Simulation summary

## α-cristobalite SiO2(101) with 4.9 single silanols per nm², band of the rock of CH3 bonded to N (the highest in wavenumber of 3 such; 3 modes per cell) at the reacting site before the step O-Mo(NMe2)3* → O-MoH(NMe2)2* + MeN=CH2 (earlier: Mo(NMe2)4 binds at O-H and loses NMe2 as HNMe2), 1.6 nm² cell
r²SCAN+rVV10 results
remark: not checked against measurements
infrared intensity per cell for polarization perpendicular to the surface: 3.5 km/mol